Computed values

Formula	Symmetry	Theory	Wavelength (dip in reflectance) [nm]	Reflectance (dip in reflectance) [%]
tetragonal Pt1 Rh8	I4/mmm	r2SCAN	410	75